DFT results

Task: estimate the RPBE ΔSCF on r2SCAN+rVV10 geometries result for a surface W atom (bonded to H and 10 W, and to S of the adsorbate; 0.1 Å above the adsorbate-free surface's top heavy atom) beside reacted HexSH (split into C6H13S (on W) and H (on W)) on W(110) (clean surface) (coverage 0.88 per nm²) (remark: its lab check passed, but had no case like this; other products may be lower).
Answer: W 4f7/2 BE (vs. E_F, one-point calibration to experiment) 31.31 eV and W 4f7/2 BE shift from the substrate signal -0.08 eV